HSE06@PBE gives the (11-20) surface of GaAlP2 in R3m (7.8 Å film) an EA of 3.96 eV. DFT (PBE) gives the (001) face of monoclinic CuP$_{2}$ (copper diphosphide) in P2$_{1}$/c (thickness t = 13.9 Å) an EA of 5.12 eV. BLYP predicts that zinc-blende SiGe(110) in F$\bar{4}$3m (9.9 Å layer with hydrogen surface passivation) has an EA of 3.15 eV. DFT (PBEsol) gives wurtzite zinc sulphide(10$\bar{1}$0) (thickness t = 9.8 Å) an EA of 3.67 eV. Measurements on ZnS (cubic, F-43m) find an electron affinity of 3.9 eV (298 K). HSE06 hybrid DFT gives orthorhombic GaVS$_{4}$(110) in Cmcm (thickness t = 16.9 Å) an EA of 3.43 eV. DFT (PBE) predicts that orthorhombic YScInN$_{3}$(010) in Imm2 (thickness t = 7.1 Å) has an EA of 2.70 eV. PBE+D3 predicts that tetragonal Al$_{3}$PAs$_{2}$(100) in I$\bar{4}$m2 (thickness t = 5.9 Å) has an EA of 5.11 eV. DFT (PBEsol) gives a (110)-oriented film of InSb (indium antimonide) (roughly 12 Å in thickness, outermost Sb sites occupied by Bi) an EA of 3.72 eV. DFT (PBEsol) predicts that rhombohedral AgGaNBr(11$\bar{2}$0) in R3m (thickness t = 6.7 Å) has an EA of 4.87 eV. DFT (PBE) predicts that the (100) surface of LiBeAs in P4/nmm (3.7 Å film) has an EA of 2.47 eV. DFT (PBEsol) predicts that rhombohedral Ga$_{5}$PAs$_{4}$(11$\bar{2}$0) in R3m (thickness t = 4.0 Å) has an EA of 3.73 eV. DFT (PBE) gives the (110) surface of Sn2GeSi in C2/m (12.2 Å film, hydrogen-capped) an EA of 3.99 eV. PBE0@PBE predicts that a sheet of InGaSSe in R3m (4 layers) (remark: doubtful) has an EA of 3.51 eV. PBE0@PBE predicts that the (11-20) surface of CsLaNF in R3m (5.8 Å film) has an EA of 0.80 eV. DFT-LDA gives the (100) face of tetragonal ZrTiO$_{4}$ (zirconium titanate) in I$\bar{4}$m2 (thickness t = 5.9 Å) an EA of 4.57 eV. r2SCAN+D3(BJ) predicts that tetragonal Sr$_{2}$HfSnO$_{6}$(100) in I4/m (thickness t = 5.6 Å) has an EA of 2.06 eV. r2SCAN meta-GGA gives the (11-20) surface of CsRbF2 in R-3m (8.4 Å film) an EA of 0.39 eV. DFT (PBEsol) predicts that the (110) face of tetragonal NaC (sodium carbide) in I4$_{1}$/acd (thickness t = 9.5 Å) has an EA of 1.64 eV. vdW-DF2 predicts that a nanosheet of GeBiSbSe$_{4}$ (remark: doubtful) has an EA of 4.97 eV. DFT (PBE) gives orthorhombic In$_{3}$PAsSb(100) in Imm2 (thickness t = 4.4 Å) an EA of 3.80 eV. DFT (PBE) predicts that the (100) surface of SnO2 in I4/m (16.2 Å film) has an EA of 6.50 eV. Measurements on SnO2 (P42/mnm) find an electron affinity of 4.8 eV. DFT-LDA gives α-tin(110) in Fd$\bar{3}$m (6.9 Å layer with hydrogen surface passivation) an EA of 3.59 eV. r2SCAN meta-GGA gives the (11-20) surface of Li2TaNbO6 in R-3 (10.3 Å film) an EA of 3.63 eV. DFT (PBE) predicts that a neutral Sn-on-Se antisite (next to 1 Ge and 2 Sn) in a sheet of Sn$_{2}$GeSe$_{6}$ (supercell size: 27 atoms) (remark: doubtful) has an EA of 4.79 eV.